Crystal, Case, Functional, Remark, Result
Si DB with three Si back bonds near the nitrided-SiO2/Si(001) interface, "d_int = 1.4 Å (in Si, from interface #1)", r²SCAN, one site in one model; the same calculation in HSE06 failed its lab check, energy of the 0/-1 charge transition level above the valence-band maximum of silicon 0.56 eV
Si dangling bond (backed by two Si and one O) with Sb in place of the Si near the interface of HfO2 on Si(001), "top interface HfO2/Si(001), no. 1, 0.5 Å on the Si side", HSE06, one site in one model; a metastable level; this method missed its lab check, energy of the -1/-2 charge transition level above the valence-band maximum of silicon 1.13 eV
interstitial H near the interfaces of ZrO2 on an interfacial SiO2 layer on Si(001), "1.0 Å into the Si from interface 1, the upper (001) face of Si against SiO2, bonded to 2 Si at charge +1, bonded to 1 Zr at charge -1", HSE06, one site in one model; one charge is only metastable; a lower state of another sort isn't counted; its depth differs with its charge; this method missed its lab check, "energy of the 0/-1 charge transition level above the valence-band maximum of silicon -0.84 eV; E_C − E_t (0/-1, Si) 1.96 eV; (0/-1) charge transition level above the VBM of amorphous SiO2 3.13 eV; depth of the (0/-1) defect level below the conduction band edge of amorphous SiO2 4.34 eV; (0/-1) charge transition level above the VBM of amorphous ZrO2 2.25 eV; depth of the (0/-1) defect level below the conduction band edge of amorphous ZrO2 2.81 eV"
N-vacancy defect near the interface between Si4O5N2 and Si(001), "at a depth of 1.7 Å in amorphous Si4O5N2 from interface 1, 3-fold coordinated by Si", TASK, one site in one model; a metastable level in HSE06; a lower state of another sort isn't counted; the same calculation in HSE06 missed its lab check, energy of the +1/0 charge transition level above the valence-band maximum of silicon 0.93 eV
O vacancy near an interface of the HfO2/SiO2/Si(001) stack, "in a-SiO2, 0.1 Å from the Si(001)/SiO2 interface (top Si face, interface 1), site bonded to 2 Si", HSE06, one site in one model; one charge is only metastable; this method missed its lab check, "energy of the 0/-2 charge transition level above the valence-band maximum of silicon 2.32 eV; E_C − E_t (0/-2, Si) -1.19 eV; (0/-2) charge transition level above the VBM of amorphous SiO2 6.26 eV; depth of the (0/-2) defect level below the conduction band edge of amorphous SiO2 1.21 eV; (0/-2) charge transition level above the VBM of amorphous HfO2 5.51 eV; depth of the (0/-2) defect level below the conduction band edge of amorphous HfO2 0.04 eV"
interstitial H near the interface of Si3N4 on Si(001), "1.0 Å into the Si from interface 1, bonded to 1 N at charge +1, bonded to 1 Si at charge -1", HISS, one site in one model; the same calculation in HSE06 missed its lab check, energy of the +1/-1 charge transition level above the valence-band maximum of silicon 1.06 eV
Cl-decorated •Si≡Si_3 center in the near-interface region of an Al2O3/Si(001) stack, "top interface Al2O3/Si(001), no. 1, 0.9 Å on the Si side", r²SCAN, one site in one model; one charge is only metastable; a lower structure may be missing; the passivant also bonds to other atoms; the same calculation in HSE06 missed its lab check, energy of the 0/-1 charge transition level above the valence-band maximum of silicon 1.02 eV
O vacancy near an interface of the Hf0.5Zr0.5O2/SiO2/Si(001) stack, "2.8 Å into the amorphous Hf0.5Zr0.5O2 from interface 3, the second interface of SiO2 with Hf0.5Zr0.5O2, at a site bonded to 1 Hf + 3 Zr", HISS, one site in one model; a metastable level in HSE06; the same calculation in HSE06 missed its lab check, energy of the +1/0 charge transition level above the valence-band maximum of silicon 0.49 eV